Simulation summary

Within r2SCAN+rVV10, Cs3(SeH)Se (space group P2_1/c, monoclinic) is found to have an incompressibility of 11 GPa.
Hf3ZrO (space group Cm, monoclinic) was studied in DFT-r2SCAN, where its Wulff shape elongation equals 1.02, its degree of flatness of the equilibrium particle shape equals 1.03, its Wulff-shape surface energy Σγ_hkl A_hkl/ΣA_hkl equals 1.924 J m-2, its E_f of a 5 nm nanoparticle equals -0.859 eV per atom and its equilibrium crystal shape (ECS) sphericity Ψ equals 0.94.
Within r2SCAN+rVV10, CaMg2Sb2 (10-11) (space group P-3m1, trigonal) is found to have an EA (semi-local DFT) of 2.70 eV and an ionization potential (semilocal DFT) of 3.84 eV.
Cs2In2Sb3 (space group P2_1/c, monoclinic) was studied in r2SCAN+rVV10, where its rigidity modulus equals 12 GPa and its Young's modulus E equals 31 GPa.
Y2Ni4GaGe3 (space group P4mm, tetragonal) was studied in r2SCAN+rVV10, where its magnetic moment equals 0.00 Bohr magnetons per atom.
Within r2SCAN+rVV10, Ga7AlN8 (space group P3m1) is found to have a ΔH_f of -0.83 eV per atom.
Sr2GaPbN (space group P21/m) was studied in DFT-r2SCAN, where its magnetic moment equals 0.00 Bohr magnetons per atom.
Na2RuONBr5 (space group Pnma, orthorhombic) was studied in r2SCAN+rVV10, where its ΔH_f equals -0.93 eV per atom.